Compound & Space group & System & Functional & Remark & Result & observed \\
\hline
L21 Co$_{2}$TaAl & - & u: 8.2, j: 0.1, double counting: fixed, bands: pbesol, kelvin: 600 & PBEsol+DMFT at 600 K with U = 8.2 eV, J = 0.1 eV and a fixed double counting & - & magnetic-ion character at the poorer band edge in DMFT, set to 0 if gapless or if a wide band determines the gap 0.00 % & - \\
Ac2CoN2 & I4/mmm & - & DFT-PBEsol & - & E$_{form}$ -0.9 eV/atom & - \\
MoMn & Pm-3m & (100) surface & DFT-r2SCAN & - & specific surface energy 2.3 J m⁻² & - \\
Ba4 Fe2 O16 Si3 Zn3 & P2$_{1}$, monoclinic & - & DFT-r2SCAN & - & B$_{0}$ 70 GPa & - \\
W9C & P4/mnc & - & DFT-r2SCAN & - & E$_{form}$ 0.2 eV/atom & - \\
Al7 C1 & P2$_{1}$/c, monoclinic & - & DFT-r2SCAN & - & magnetic moment 0.0 μB per atom & - \\
InAlNbTe5 & P21 & - & r²SCAN+rVV10 & - & cell volume per atom 33 Å³ per atom & - \\
CrB-type NbB & - & - & DFT-r2SCAN & - & calculated bandgap 0.0 eV & band gap 0 eV (B_f, a metal, no gap) \\
Cs1 Se2 V2 & I4/mmm, tetragonal & - & r²SCAN+rVV10 & - & volumetric mass density 5.63 g/cm^3; energy relative to competing phases 65 meV per atom; E$_{coh}$ 4.18 eV/atom; density of states at the Fermi energy 0.18 per eV per atom & - \\
Ni2 Pd3 & P4/nmm, tetragonal & - & DFT-PBEsol & - & volumetric mass density 11.16 g/cm^3; energy relative to competing phases 16 meV per atom; density of states at the Fermi energy 1.55 per eV per atom & - \\
Fe1 Mn1 O5 P1 & C2/c, monoclinic & - & r²SCAN+U & - & maximum local magnetic moment 4.18 μ_B; magnetisation μ$_{0M}$ 0.00 T; energy advantage of parallel spin alignment over the best alternative arrangement -117 meV per magnetic atom & - \\
Hf1 Mo1 O5 & P4/nmm, tetragonal & - & r²SCAN+rVV10 & - & magnetic moment 0.0 μB per atom & - \\
Na5Cd2InZr2O10 & C2 & - & G0W0 with the Wannier-Mott model (from r²SCAN) & - & G0W0-BSE energy of the first direct exciton 4.24 eV & - \\
Fe3 Ga1 O6 & Pna2$_{1}$, orthorhombic & - & r²SCAN+U & - & magnetization allowing for noncollinear spins 0.17 T; ΔE = E(FM) − E(lowest order, noncollinear included) 210 meV per magnetic atom & - \\
Al1 In1 Ni1 O4 & P222$_{1}$, orthorhombic & - & r²SCAN+U & the magnetic order is undecided & maximum local magnetic moment 1.71 μ_B; magnetisation μ$_{0M}$ 0.15 T; energy advantage of parallel spin alignment over the best alternative arrangement -31.2 meV per magnetic atom & - \\
Fe6 Ga1 Ni1 Rh4 & Pmmm, orthorhombic & double counting: fixed, bands: pbesol, kelvin: 600 & PBEsol+DMFT at 600 K with a fixed double counting & - & magnetic-ion character at the poorer band edge in DMFT, set to 0 if gapless or if a wide band determines the gap 0.00 %; mean persistent Fe moment (DMFT) 2.56 μ_B & - \\
O6 Tb1 V1 Zr1 & P$\bar{1}$, triclinic & - & DFT-r2SCAN & - & cell volume per atom 12 Å³ per atom & - \\
Cd2 In1 Li1 Te4 & Pmn2$_{1}$, orthorhombic & - & DFT-HSE06 & - & magnetic moment 0.0 μB per atom & - \\
MnRu3Si4 & P1 & - & DFT-r2SCAN & - & volumetric mass density 7.54 g/cm^3; energy relative to competing phases 0 meV per atom; E$_{coh}$ 5.69 eV/atom; density of states at the Fermi energy 0.25 per eV per atom & - \\
Cu1 O6 Sb1 Sr2 & Fm$\bar{3}$m, cubic & - & r²SCAN+U & - & volumetric mass density 6.21 g/cm^3; energy relative to competing phases 66 meV per atom & - \\
Co1 Ni1 O4 Ru1 & Imma, orthorhombic & double counting: fixed, bands: pbesol, kelvin: 600 & PBEsol+DMFT at 600 K with a fixed double counting, paramagnetic & - & energy gap from paramagnetic DMFT 0.2 eV; largest persistent on-site moment along one axis in the paramagnetic DMFT solution 2.77 μ_B; largest DMFT instantaneous local moment m$_{inst}$ along the spin quantisation axis 2.81 μ_B & - \\
Ga1 N6 Nb3 & R3, rhombohedral & - & DFT-r2SCAN & - & volumetric mass density 6.31 g/cm^3; energy relative to competing phases 192 meV per atom; E$_{coh}$ 5.88 eV/atom & - \\
Fe2TiO5 & Cc & - & r²SCAN+U & - & magnetic moment 0.0 μB per atom & - \\
Fe4 O9 Pb1 Po1 & Pmc2$_{1}$, orthorhombic & - & DFT-r2SCAN & - & E$_{form}$ -1.5 eV/atom & - \\
Pd1 Sb3 V3 & P3$_{1}$12, trigonal & - & r²SCAN+rVV10 & - & volumetric mass density 7.66 g/cm^3; E$_{coh}$ 4.19 eV/atom; density of states at the Fermi energy 0.704 per eV per atom & - \\
Be3 C1 Mn3 & Fd$\bar{3}$m, cubic & - & DFT-r2SCAN & - & cell volume per atom 9 Å³ per atom & - \\
Se1 Si1 & R3m, rhombohedral & - & DFT-HSE06 & - & calculated bandgap 0.1 eV & - \\
LiCa4Ni3N4 & Pccm & - & DFT-PBEsol & - & E$_{form}$ -0.7 eV/atom & - \\
Bi2 O5 Ta1 & P2$_{1}$/c, monoclinic & - & r²SCAN+rVV10 & - & cell volume per atom 15 Å³ per atom & - \\
Be2 F1 O3 Sb1 & R3, rhombohedral & - & r²SCAN+rVV10 & - & volumetric mass density 4.16 g/cm^3; energy relative to competing phases 57 meV per atom; E$_{coh}$ 5.37 eV/atom & - \\
Co1 Cu1 Mg1 O3 & P4/nmm, tetragonal & - & r²SCAN+U & - & maximum local magnetic moment 2.61 μ_B; magnetisation μ$_{0M}$ 0.41 T; abs(P(E$_{F}$)) 100 %; energy advantage of parallel spin alignment over the best alternative arrangement -34 meV per magnetic atom & - \\
B1 O6 Ta1 Ti1 & P$\bar{4}$2$_{1}$m, tetragonal & - & DFT-r2SCAN & - & magnetic moment 0.0 μB per atom & - \\